Simulation summary

According to LC-ωPBE-D3(BJ)/SMD//B3LYP-D4, the aqueous cleavage of the Sn-O bond of Sn(OH)3-OZn(OH)(H2O)2 (a cluster model of an oxide of In, Ga, Zn or Sn, such as IGZO or ITO) by HCl (3 further explicit waters, etchant at 1 mol/L, its parts already together, a path on which the metal first binds the new group) (remark: this method missed its lab check; includes the metal's uptake of water; the metal may hold too few waters; forms with a further bridge, which can be much lower, were left out) has a ΔG_TS1 relative to the sum of the isolated reactants (Sn–Cl bond making, T = 25 °C) of -113.0 kJ/mol and a Gibbs free energy change from the separated reactants to the product complex at 25 °C of -126.3 kJ/mol.
At the LC-ωPBE-D3(BJ)/SMD//B3LYP-D4 level, the aqueous cleavage of the Si-O bond of Si(CH3)(OH)2-OSiH3 (a cluster model of a low-k organosilicate) by water (helped by F⁻) (3 further explicit waters, etchant at 1 mol/L, associative path) (remark: this method missed its lab check; no saddle was found, so a constrained structure stands in for it; in ωB97M-V/SMD it lies below a neighboring minimum, so is no barrier from that side) shows a relative Gibbs energy of TS1 (Si-O bond forming and H transfer, 25 °C, separated reactants taken as zero) of 79.3 kJ/mol.
At the ωB97M-V/SMD//B3LYP-D4 level, the aqueous-phase oxidation of In(OH)2(H2O)-AsH2 (a model cluster for InAs) with Br2 at the In-As bond (3 further explicit waters, etchant at 1 mol/L, multistep oxidation) (remark: this method missed its lab check; no saddle was found, so a constrained structure stands in for it; includes the metal's uptake of water; the metal may hold too few waters) shows a ΔG(TS1) relative to the separated reactants, As-Br bond forming and Br-Br bond breaking, 25 °C of 4.7 kJ/mol.
At the ωB97M-V/SMD//B3LYP-D4 level, aqueous H3O⁺-assisted acid hydrolysis of the Si-H bond in the Si model cluster Si(SiH3)2F-H (3 further explicit waters, etchant at 1 mol/L, associative path) (remark: this method missed its lab check; no saddle was found, so a constrained structure stands in for it; probably too high, as the hydronium must stay beside the bond) shows a ΔG_TS1 relative to the sum of the isolated reactants (Si–O bond making, T = 25 °C) of 73.5 kJ/mol.
At the LC-ωPBE-D3(BJ)/SMD//B3LYP-D4 level, the aqueous cleavage of the Ge-Ge bond of Ge(OH)2-Ge on an edge of a ten-atom cage cut from germanium and capped with H, as on a (100) face (a cluster model of germanium) by water (3 further explicit waters, in pure water, direct path with no adduct) (remark: this method missed its lab check; no saddle was found, so a constrained structure stands in for it) shows a ΔG(TS1) vs. separated reactants (Ge-O forms, Ge-Ge breaks, 25 °C) of 153.7 kJ/mol.
According to PBE0-D3(BJ)/SMD//B3LYP-D4, cleavage of the In-O bond of an In(OH)2(H2O)-OGa(OH)2(H2O) model cluster (oxide of In, Ga, Zn or Sn, e.g. IGZO, ITO) by HCl in water (3 further explicit waters, etchant at 1 mol/L, its parts already together, a path on which the metal first binds the new group) (remark: this method missed its lab check; includes the metal's uptake of water; the metal may hold too few waters; forms with a further bridge, which can be much lower, were left out) has a ΔG_TS1 relative to the sum of the isolated reactants (In–Cl bond making, T = 25 °C) of -54.9 kJ/mol and a Gibbs free energy change from the separated reactants to the product complex at 25 °C of -82.2 kJ/mol.
According to r2SCAN-D4/SMD//B3LYP-D4, Si-C scission of SiF3-CH2NH2 by HF2⁻ in water, modelling a low-k film before or after plasma exposure (3 further explicit waters, etchant at 1 mol/L, associative path) (remark: this method missed its lab check; no saddle was found, so a constrained structure stands in for it) has a ΔG_TS1 relative to the sum of the isolated reactants (Si–F bond making, T = 25 °C) of 3.6 kJ/mol.
According to ωB97M-V/SMD//B3LYP-D4, neutral aqueous hydrolysis of In(OH)2(H2O)–PH2 (a cluster mimicking InP) at the In–P bond (no further explicit waters, etchant at 1 mol/L, hydrolysis) (remark: this method missed its lab check; includes the metal's uptake of water; the metal may hold too few waters) has a Gibbs free energy of TS1 relative to the separated reactants (2 H transfers) at 25 °C of 109.8 kJ/mol, a free-energy change at 25 °C from the separated reactants to the intermediate with the bond unbroken and no new group besides water on the metal of 40.4 kJ/mol and a ΔG of TS2 vs. separated reactants (In–P cleavage, 25 °C) of 49.5 kJ/mol.
At the r2SCAN-D4/SMD//B3LYP-D4 level, the aqueous cleavage of the Ge-O bond of GeF3-OSi(OH)3 (a cluster model of a silicate of Ge) by OH⁻ (3 further explicit waters, etchant at 1 mol/L, associative path) (remark: this method missed its lab check; no saddle was found, so a constrained structure stands in for it) shows a ΔG_TS1 relative to the sum of the isolated reactants (Ge–O bond making, T = 25 °C) of -25.8 kJ/mol.
At the ωB97M-V/C-PCM//B3LYP-D4 level, the aqueous cleavage of the Si-Si bond of SiF3-SiH3 (a cluster model of silicon) by NH2O⁻ (3 further explicit waters, etchant at 1 mol/L, associative path) (remark: this method missed its lab check; no saddle was found, so a constrained structure stands in for it) shows a ΔG_TS1 relative to the sum of the isolated reactants (Si–N bond making, T = 25 °C) of 41.2 kJ/mol.
According to ωB97M-V/SMD//B3LYP-D4, the Si(OH)3-NH2 + H3PO4 reaction in water (Si–N bond breaking, silicon nitride cluster model) (6 further explicit waters, etchant at 1 mol/L, associative path) (remark: this method missed its lab check; the vibrations don't confirm a saddle) has a ΔG_TS1 relative to the sum of the isolated reactants (Si–O bond making, T = 25 °C) of -1.0 kJ/mol.
At the r2SCAN-D4/SMD//B3LYP-D4 level, the aqueous-phase oxidation of Si(OH)F2-GeH3 (a model cluster for SiGe) with H2O2 at the Si-Ge bond (3 further explicit waters, etchant at 1 mol/L, multistep oxidation) (remark: this method missed its lab check; in ωB97M-V/SMD it lies below a neighboring minimum, so is no barrier from that side) shows a relative Gibbs energy of TS1 (Si-O bond forming and H transfer, 25 °C, separated reactants taken as zero) of 26.5 kJ/mol.
According to ωB97M-V/C-PCM//B3LYP-D4, aqueous H2PO4⁻ attack on the Sn-O bond joining Sn(CH3)(OH)2 and OSn(OH)2CH3 in a tin-oxo resist cluster model (3 further explicit waters, etchant at 1 mol/L, a path on which the metal first binds the new group) (remark: this method missed its lab check; includes the metal's uptake of water; the metal may hold too few waters; forms with a further bridge, which can be much lower, were left out) has a ΔG_TS1 relative to the sum of the isolated reactants (Sn–O bond making, T = 25 °C) of -18.5 kJ/mol, a relative free energy of the bond-intact second intermediate bearing a new non-aqua ligand on the metal (25 °C, sum of isolated reactants set to zero) of -51.1 kJ/mol and a Gibbs free energy change from the separated reactants to the product complex at 25 °C of -34.6 kJ/mol.
According to r2SCAN-D4/SMD//B3LYP-D4, the aqueous cleavage of the In-N bond of In(OH)2(H2O)-NHIn(OH)2(H2O) (a cluster model of InN) by H2O2 (keeping its O-O bond) (3 further explicit waters, etchant at 1 mol/L, a path on which the metal first binds the new group) (remark: this method missed its lab check; includes the metal's uptake of water; the metal may hold too few waters; forms with a further bridge, which can be much lower, were left out) has a relative Gibbs energy of TS1 (In-O bond forming and H transfer, 25 °C, separated reactants taken as zero) of -39.5 kJ/mol, an intermediate free energy referenced to the free reactants (bond not yet broken, entering group other than water bonded to the metal, 25 °C) of -52.6 kJ/mol, a ΔG of TS2 vs. separated reactants (In–N cleavage, 25 °C) of 0.8 kJ/mol and a Gibbs free energy change from the separated reactants to the product complex at 25 °C of -69.6 kJ/mol.
According to ωB97M-V/C-PCM//B3LYP-D4, the aqueous cleavage of the Si-N bond of SiF3-NHBH2 (a cluster model of SiBN) by water (helped by H3PO4) (3 further explicit waters, etchant at 1 mol/L, associative path) (remark: this method missed its lab check; no saddle was found, so a constrained structure stands in for it) has a ΔG_TS1 relative to the sum of the isolated reactants (Si–O bond making, T = 25 °C) of 60.8 kJ/mol.
According to r2SCAN-D4/SMD//B3LYP-D4, the aqueous cleavage of the Ge-O bond of GeH(SiH3)2-OH (a cluster model of SiGe) by F⁻ (3 further explicit waters, etchant at 1 mol/L, associative path) (remark: this method missed its lab check; no saddle was found, so a constrained structure stands in for it) has a ΔG_TS1 relative to the sum of the isolated reactants (Ge–F bond making, T = 25 °C) of 60.1 kJ/mol.
At the ωB97M-V/SMD//B3LYP-D4 level, the aqueous-phase attack of the HF2⁻ ion that cleaves the Si–N bond of SiF3-N(SiH3)2 (a cluster representing silicon nitride) (1 further explicit water, etchant at 1 mol/L, associative path) (remark: this method missed its lab check; no saddle was found, so a constrained structure stands in for it; in ωB97M-V/SMD it lies below a neighboring minimum, so is no barrier from that side; with so few waters the separated reactants lie too high, so the etchant seems too reactive) shows a ΔG_TS1 relative to the sum of the isolated reactants (Si–F bond making, T = 25 °C) of 30.7 kJ/mol.
At the ωB97M-V/C-PCM//B3LYP-D4 level, the aqueous Y(OH)2(H2O)-OY(OH)2(H2O) + F⁻ reaction (Y–O cleavage, Y2O3 cluster model) (3 further explicit waters, etchant at 1 mol/L, a path on which the metal first binds the new group) (remark: this method missed its lab check; includes the metal's uptake of water; the metal may hold too few waters; forms with a further bridge, which can be much lower, were left out) shows a ΔG_TS1 relative to the sum of the isolated reactants (Y–F bond making, T = 25 °C) of -86.4 kJ/mol and a Gibbs free energy change from the separated reactants to the product complex at 25 °C of -115.6 kJ/mol.
At the r2SCAN-D4/SMD//B3LYP-D4 level, the Hf–O bond-breaking step in the wet etching of HfO2 (modeled by the Hf(OH)3-OHf(OH)3 cluster) by CH3COOH(aq) (3 further explicit waters, etchant at 1 mol/L, a path on which the metal first binds the new group) (remark: this method missed its lab check; includes the metal's uptake of water; the metal may hold too few waters; forms with a further bridge, which can be much lower, were left out) shows a ΔG_TS1 relative to the sum of the isolated reactants (Hf–O bond making, T = 25 °C) of -81.1 kJ/mol.
According to LC-ωPBE-D3(BJ)/SMD//B3LYP-D4, the aqueous SiF3-OSiH3 + F⁻ reaction (Si–O cleavage, SiO2 cluster model) (no further explicit waters, etchant at 1 mol/L, associative path) (remark: this method missed its lab check; the vibrations don't confirm a saddle; with so few waters the separated reactants lie too high, so the etchant seems too reactive) has a ΔG_TS1 relative to the sum of the isolated reactants (Si–F bond making, T = 25 °C) of 22.0 kJ/mol.
At the LC-ωPBE-D3(BJ)/SMD//B3LYP-D4 level, the wet-etch step in which H3PO4 and H3O⁺ in water jointly break the Si-N bond of the SiCN cluster model Si(CH3)2(NH2)-NHSiH3 (3 further explicit waters, etchant at 1 mol/L, its parts already together, associative path) (remark: this method missed its lab check; the vibrations don't confirm a saddle) shows a ΔG_TS1 relative to the sum of the isolated reactants (Si–O bond making, T = 25 °C) of -21.3 kJ/mol.
According to ωB97M-V/C-PCM//B3LYP-D4, aqueous acid attack by H3O⁺ on cluster-modeled low-k organosilicate (Si(CH3)2(OH)-OH) with hydrolytic Si-O bond rupture (3 further explicit waters, etchant at 1 mol/L, associative path) (remark: this method missed its lab check; in ωB97M-V/SMD it lies below a neighboring minimum, so is no barrier from that side; probably too high, as the hydronium must stay beside the bond) has a relative Gibbs energy of TS1 (Si-O bond forming and H transfer, 25 °C, separated reactants taken as zero) of 70.7 kJ/mol and a Gibbs free energy of TS2 (Si–O bond cleavage with H transfer) relative to the separated reactants at 25 °C of 69.2 kJ/mol.
According to r2SCAN-D4/SMD//B3LYP-D4, Si-H scission by HF (aq., Si(SiH3)3-H cluster for Si) (4 further explicit waters, etchant at 1 mol/L, associative path) (remark: this method missed its lab check; the vibrations don't confirm a saddle) has a G_rel of the 1st TS (Si–F formation with 2-fold H transfer, 25 °C, separated reactants as reference) of 85.7 kJ/mol.
According to r2SCAN-D4/SMD//B3LYP-D4, the aqueous cleavage of the Si-C bond of Si(OH)3-CH2SiH3 (a cluster model of SiC or SiCO) by water (6 further explicit waters, in pure water, associative path) (remark: this method missed its lab check; in ωB97M-V/SMD it lies below a neighboring minimum, so is no barrier from that side) has a ΔG_TS1 relative to the sum of the isolated reactants (Si–O bond making, T = 25 °C) of 61.2 kJ/mol.